- Li3 Rh2 Zn1 [Fddd, No. 70]: r2SCAN electrons per atom (filled shells, Rh 4d) 8.7, band centre from the Fermi level (filled shells, Rh 4d) -2.18 eV, electrons per atom (filled shells, Zn 3d) 10, band centre from the Fermi level (filled shells, Zn 3d) -7.21 eV
- ordered NiGe$_{0.125}$Si$_{0.875}$ [P$\bar{1}$, No. 2]: r2SCAN electrons per atom (filled shells, Ni 3d) 8.9, band centre from the Fermi level (filled shells, Ni 3d) -3.02 eV, electrons per atom (filled shells, Ge 4s) 1.5, band centre from the Fermi level (filled shells, Ge 4s) -9.49 eV, electrons per atom (filled shells, Ge 4p) 2.9, band centre from the Fermi level (filled shells, Ge 4p) -4.67 eV
- O5 Sr1 Te1 Zn1 [C2/c, No. 15]: r2SCAN electrons per atom (filled shells, O 2p) 5.2, band centre from the valence band top (filled shells, O 2p) -2.25 eV
- Ga1 Ni15 Si4 [P4/mmm, No. 123]: r2SCAN electrons per atom (filled shells, Si 3p) 3.0, band centre from the Fermi level (filled shells, Si 3p) -5.12 eV
- Ca3 Eu1 Mn2 O8 [P4mm, No. 99]: r2SCAN+U electrons per atom (filled shells, Eu 5d) 1.1, band centre from the Fermi level (filled shells, Eu 5d) -3.96 eV, electrons per atom (filled shells, Eu 4f) 6.4, band centre from the Fermi level (filled shells, Eu 4f) -0.82 eV, electrons per atom (filled shells, Mn 3d) 4.9, band centre from the Fermi level (filled shells, Mn 3d) -4.98 eV
- Ir1 Rh1 Ru1 V1 [Pmmm, No. 47]: r2SCAN electrons per atom (filled shells, Ir 5d) 7.8, band centre from the Fermi level (filled shells, Ir 5d) -3.54 eV
- Ca3Pt3CuAs4 [Pmmm]: r2SCAN electrons per atom (filled shells, Pt 5d) 9.1, band centre from the Fermi level (filled shells, Pt 5d) -3.63 eV, electrons per atom (filled shells, Cu 3d) 9.7, band centre from the Fermi level (filled shells, Cu 3d) -3.26 eV, electrons per atom (filled shells, As 4s) 1.7, band centre from the Fermi level (filled shells, As 4s) -11.87 eV
- ordered Sr$_{0.5}$Ca$_{0.5}$Ni [Amm2, No. 38]: r2SCAN electrons per atom (filled shells, Ni 3d) 9.1, band centre from the Fermi level (filled shells, Ni 3d) -1.60 eV
- C4 K1 La1 N8 Si1 [P2$_{1}$2$_{1}$2, No. 18]: r2SCAN electrons per atom (filled shells, K 3p) 6.0, band centre from the valence band top (filled shells, K 3p) -12.54 eV, electrons per atom (filled shells, La 5d) 1.2, band centre from the valence band top (filled shells, La 5d) -3.65 eV, electrons per atom (filled shells, La 4f) 0.2, band centre from the valence band top (filled shells, La 4f) -2.44 eV
- Ge1 O3 Sr1 [C2/c, No. 15]: r2SCAN electrons per atom (filled shells, Ge 4s) 0.5, band centre from the valence band top (filled shells, Ge 4s) -6.83 eV, electrons per atom (filled shells, Ge 4p) 1.0, band centre from the valence band top (filled shells, Ge 4p) -3.63 eV, electrons per atom (filled shells, O 2p) 5.1, band centre from the valence band top (filled shells, O 2p) -1.95 eV
- Bi1 Cu1 Ir1 O6 [Pc, No. 7]: r2SCAN+U electrons per atom (filled shells, Ir 5d) 6.2, band centre from the valence band top (filled shells, Ir 5d) -4.30 eV, electrons per atom (filled shells, O 2p) 4.9, band centre from the valence band top (filled shells, O 2p) -3.50 eV
- SrCaMg2In2 [P-3m1]: r2SCAN electrons per atom (filled shells, In 5s) 1.6, band centre from the Fermi level (filled shells, In 5s) -5.43 eV, electrons per atom (filled shells, In 5p) 3.6, band centre from the Fermi level (filled shells, In 5p) -1.43 eV
- C$_{22}$H$_{28}$Cl$_{6}$O$_{2}$Sn$_{2}$ [P$\bar{1}$, No. 2]: r2SCAN+rVV10 electrons per atom (filled shells, Sn 5s) 1.1, band centre from the valence band top (filled shells, Sn 5s) -8.14 eV, electrons per atom (filled shells, Sn 5p) 1.2, band centre from the valence band top (filled shells, Sn 5p) -3.88 eV, electrons per atom (filled shells, H 1s) 0.7, band centre from the valence band top (filled shells, H 1s) -5.39 eV
- FePt6Au [P4/mmm]: r2SCAN electrons per atom (filled shells, Fe 3d) 6.4, band centre from the Fermi level (filled shells, Fe 3d) -4.14 eV, electrons per atom (filled shells, Pt 5d) 9.0, band centre from the Fermi level (filled shells, Pt 5d) -3.38 eV, electrons per atom (filled shells, Au 5d) 9.6, band centre from the Fermi level (filled shells, Au 5d) -4.46 eV
- Ag1 N1 Te2 [Cmmm, No. 65]: r2SCAN+rVV10 electrons per atom (filled shells, Te 5p) 4.2, band centre from the Fermi level (filled shells, Te 5p) -2.66 eV
- Ni1 Ru1 Sn4 [I4/mcm, No. 140]: r2SCAN electrons per atom (filled shells, Sn 5p) 2.6, band centre from the Fermi level (filled shells, Sn 5p) -3.77 eV
- Bi3 O7 Ta1 [P$\bar{1}$, No. 2]: r2SCAN electrons per atom (filled shells, O 2p) 5.0, band centre from the valence band top (filled shells, O 2p) -2.72 eV
- Te1 Zn1 [P6$_{3}$mc, No. 186]: r2SCAN+rVV10 electrons per atom (filled shells, Zn 3d) 10, band centre from the valence band top (filled shells, Zn 3d) -6.95 eV, electrons per atom (filled shells, Te 5s) 1.9, band centre from the valence band top (filled shells, Te 5s) -11.23 eV, electrons per atom (filled shells, Te 5p) 5.1, band centre from the valence band top (filled shells, Te 5p) -2.50 eV
- Ba2 Sn3 Zn5 [Ibam, No. 72]: r2SCAN electrons per atom (filled shells, Sn 5p) 3.9, band centre from the Fermi level (filled shells, Sn 5p) -2.39 eV
- Pt6 Sb1 Sc1 [P4/mmm, No. 123]: r2SCAN electrons per atom (filled shells, Sc 3d) 1.8, band centre from the Fermi level (filled shells, Sc 3d) -3.50 eV, electrons per atom (filled shells, Pt 5d) 9.0, band centre from the Fermi level (filled shells, Pt 5d) -3.59 eV, electrons per atom (filled shells, Sb 5s) 1.7, band centre from the Fermi level (filled shells, Sb 5s) -10.51 eV
- Al3 Au1 Ba2 [Fmmm, No. 69]: r2SCAN electrons per atom (filled shells, Ba 5p) 6.0, band centre from the Fermi level (filled shells, Ba 5p) -13.76 eV, electrons per atom (filled shells, Au 5d) 9.7, band centre from the Fermi level (filled shells, Au 5d) -4.78 eV, electrons per atom (filled shells, Al 3p) 2.6, band centre from the Fermi level (filled shells, Al 3p) -1.84 eV
- Mg2 N2 Sr1 [P$\bar{3}$m1, No. 164]: r2SCAN electrons per atom (filled shells, N 2p) 5.0, band centre from the valence band top (filled shells, N 2p) -1.25 eV
- Sn2 Zn1 Zr8 [C2/m, No. 12]: r2SCAN electrons per atom (filled shells, Zr 4d) 3.2, band centre from the Fermi level (filled shells, Zr 4d) -1.45 eV, electrons per atom (filled shells, Zn 3d) 9.9, band centre from the Fermi level (filled shells, Zn 3d) -6.77 eV, electrons per atom (filled shells, Sn 5s) 1.3, band centre from the Fermi level (filled shells, Sn 5s) -8.03 eV
- C$_{10}$H$_{17}$BN$_{4}$O$_{5}$ [P2$_{1}$, No. 4]: r2SCAN+rVV10 electrons per atom (filled shells, C 2p) 2.5, band centre from the valence band top (filled shells, C 2p) -5.05 eV, electrons per atom (filled shells, H 1s) 0.6, band centre from the valence band top (filled shells, H 1s) -5.11 eV, electrons per atom (filled shells, B 2p) 2.4, band centre from the valence band top (filled shells, B 2p) -2.97 eV